{"formula": "gaseous Zr(OMe)4(NCMe)", "case": "NCMe: acetonitrile", "xc": "PBE0-D3(BJ)", "shortest center-to-ligand Zr-O distance [Å]": 1.928, "longest Zr-O bond length, centre to ligand [Å]": 1.948, "Zr-N bond length (central atom to ligand) [Å]": 2.524, "IAO partial charge of the central Zr atom [e]": 1.58, "Q_Bader of the central Zr [e]": 2.67}